DFT results

At the r2SCAN level, an In atom (bonded to 6 O at 2.06 to 2.36 Å) in amorphous InGaZnO4 (cooled at 3 K/ps) (defect-free, quenched sample 3) (remark: such values missed their lab check, which had only other elements; a learned potential made the glass; the sign means little, as η is near 1) shows a quadrupole coupling C_Q of ¹¹⁵In of 161 MHz and a field-gradient asymmetry η of 0.95.
At the r²SCAN with semicore states level, an In atom (bonded to 6 O at 2.14 to 2.41 Å) in non-crystalline In₂O₃ (defect-free, quenched sample 4) (remark: such values missed their lab check, which had only other elements; a learned potential made the glass) shows a quadrupole coupling C_Q of ¹¹⁵In of 167 MHz.
At the LAK on r²SCAN geometries level, an In atom (bonded to 5 O at 2.08 to 2.23 Å) (the lower in coupling of 2 such) in a-In–Ga–Zn–O with cation ratio In:Ga:Zn = 10:1:1 (defect-free, quenched sample 4) (remark: such values missed their lab check, which had only other elements; a learned potential made the glass) shows a quadrupole coupling C_Q of ¹¹⁵In of -178 MHz.
At the LAK on r²SCAN geometries level, an In atom (bonded to 6 O; to 5 O without the defect; 3.69 Å from the defect) at interstitial H (charge +1; as a hydroxyl; nearest metals In at 2.6 Å, In at 2.6 Å, Ga at 2.8 Å, In at 2.8 Å and In at 3.2 Å) in amorphous In-Ga-O with In:Ga = 3:1 (remark: such values missed their lab check, which had only other elements; a learned potential made the glass; includes a lasting rearrangement of the glass) shows a quadrupole coupling C_Q of ¹¹⁵In of -422 MHz.
At the r2SCAN level, an In atom (with a share of the trapped electrons; neighbours O at 2.15, 2.22 and 2.49 Å; nearest metal Zn at 2.96 Å; 3.93 Å from the defect) at interstitial H (charge -1; as a hydroxyl; nearest metals Zn at 2.4 Å, Zn at 2.4 Å, Zn at 2.6 Å, In at 2.6 Å and In at 2.7 Å) in amorphous In-Ga-Zn oxide (In:Ga:Zn = 3:1:2) (remark: such values missed their lab check, which had only other elements; a learned potential made the glass; it may ionize in a larger cell; metals trap two of the electrons, and in HSE06 such forms are almost never as stable as charge +1) shows a quadrupole coupling C_Q of ¹¹⁵In of -371 MHz and a field-gradient asymmetry η of 0.64.